First-principles data

[r²SCAN] Nb1 Pd1 Ru2 (space group P4/mmm): real part of the dielectric function at 633 nm = 1.2, imaginary part of the relative permittivity at 633 nm = 48
[r²SCAN] Al1 Cr4 Ta1 (space group F-43m): real part of the dielectric function at 633 nm = -7.5, imaginary part of the relative permittivity at 633 nm = 36
[r²SCAN] Ag1 F6 K2 Pd1 (space group Fm-3m): real part of the dielectric function at 633 nm = 3.3, imaginary part of the relative permittivity at 633 nm = 0.50
[r²SCAN] Ga6 Mg2 Ru1 (space group P-3m1): real part of the dielectric function at 633 nm = -1.4, imaginary part of the relative permittivity at 633 nm = 24
[r²SCAN] Fe1 In2 Sc6 (space group P-62m): real part of the dielectric function at 633 nm = 0.75, imaginary part of the relative permittivity at 633 nm = 13
[r²SCAN] Mg5Hf (space group P4/mmm): real part of the dielectric function at 633 nm = -31, imaginary part of the relative permittivity at 633 nm = 29
[r²SCAN] Fe1 Mn1 (space group P4/nmm): real part of the dielectric function at 633 nm = -2.7, imaginary part of the relative permittivity at 633 nm = 20
[r²SCAN] Al1 La6 Mg22 (space group Fm-3m): real part of the dielectric function at 633 nm = -16, imaginary part of the relative permittivity at 633 nm = 18
[r²SCAN] Mg6In5Al (space group Immm): real part of the dielectric function at 633 nm = -30, imaginary part of the relative permittivity at 633 nm = 36
[r²SCAN] Mo1 Pd1 Ti2 (space group Fm-3m): real part of the dielectric function at 633 nm = 3.4, imaginary part of the relative permittivity at 633 nm = 26
[r²SCAN] Pb2 Tc1 Th6 (space group P-62m): real part of the dielectric function at 633 nm = -9.4, imaginary part of the relative permittivity at 633 nm = 22
[r²SCAN] Ce1 Co1 Ge3 (space group I4mm): real part of the dielectric function at 633 nm = 7.4, imaginary part of the relative permittivity at 633 nm = 26
[r²SCAN] Ag2 Ba1 In1 (space group P6_3/mmc): real part of the dielectric function at 633 nm = -6.3, imaginary part of the relative permittivity at 633 nm = 12
[r²SCAN] La2IrPt (space group P21/m): real part of the dielectric function at 633 nm = 8.9, imaginary part of the relative permittivity at 633 nm = 25
[r²SCAN] Au3 In1 La3 Mg2 (space group Amm2): real part of the dielectric function at 633 nm = -7.0, imaginary part of the relative permittivity at 633 nm = 21
[r²SCAN] As2 C2 Ti1 V3 (space group P3m1): real part of the dielectric function at 633 nm = -1.5, imaginary part of the relative permittivity at 633 nm = 21
[r2SCAN+rVV10] ordered Cs0.5Rb0.5Po2 (space group P4/mmm): real part of the dielectric function at 633 nm = -7.7, imaginary part of the relative permittivity at 633 nm = 0.66
[r²SCAN] ordered Mg0.625Hg0.375 (space group P6_3/mcm): real part of the dielectric function at 633 nm = -25, imaginary part of the relative permittivity at 633 nm = 22
[r²SCAN] Ba1 In8 Ir2 (space group C2/m): real part of the dielectric function at 633 nm = -0.07, imaginary part of the relative permittivity at 633 nm = 24
[r²SCAN] Ba2ZnAl4Ge3 (space group P-4m2): real part of the dielectric function at 633 nm = 0.36, imaginary part of the relative permittivity at 633 nm = 23
[r²SCAN] Ge1 Pt5 V1 (space group P4/mmm): real part of the dielectric function at 633 nm = 13, imaginary part of the relative permittivity at 633 nm = 37
[r²SCAN] PdPt3Sb2 (space group C2/m): real part of the dielectric function at 633 nm = -5.3, imaginary part of the relative permittivity at 633 nm = 21
[r²SCAN] Ge3 Ir1 La2 (space group Fmmm): real part of the dielectric function at 633 nm = 6.3, imaginary part of the relative permittivity at 633 nm = 17
[r²SCAN] Ga1 Mn1 V4 (space group P4/mmm): real part of the dielectric function at 633 nm = 9.2, imaginary part of the relative permittivity at 633 nm = 26
[r²SCAN] Ru3 Y5 (space group I4/mcm): real part of the dielectric function at 633 nm = 0.89, imaginary part of the relative permittivity at 633 nm = 24
[r²SCAN] Al1 Fe1 Ir1 Ta1 (space group F-43m): real part of the dielectric function at 633 nm = 14, imaginary part of the relative permittivity at 633 nm = 17
[r²SCAN] Cu1 Ge1 Pd1 Ru1 (space group F-43m): real part of the dielectric function at 633 nm = -0.32, imaginary part of the relative permittivity at 633 nm = 15
[r²SCAN] CaAuIn2 (space group Cmcm): real part of the dielectric function at 633 nm = -2.0, imaginary part of the relative permittivity at 633 nm = 22
[r²SCAN] ordered Ba0.5Sr0.5PtGa2 (space group Amm2): real part of the dielectric function at 633 nm = -7.0, imaginary part of the relative permittivity at 633 nm = 15
[r²SCAN] Ge3 Pt4 Sb1 Sr2 (space group P-4m2): real part of the dielectric function at 633 nm = -7.5, imaginary part of the relative permittivity at 633 nm = 15
[r2SCAN+rVV10] TaSe2S (space group Cmcm): real part of the dielectric function at 633 nm = 4.9, imaginary part of the relative permittivity at 633 nm = 7.5
[r²SCAN] Ga4 Ni5 Zn1 (space group P4/mmm): real part of the dielectric function at 633 nm = -1.6, imaginary part of the relative permittivity at 633 nm = 9.1